First-principles data

DFT-r2SCAN gives the dilute limit of Gd doping in GdNb15C16 in Im-3m a dopant solution energy of -0.07 eV, a dissolution energy per dopant atom at saturation of 0.95 eV, a volume change per dopant atom of 7.9 Å³ and a solute-vacancy binding energy of 0.27 eV.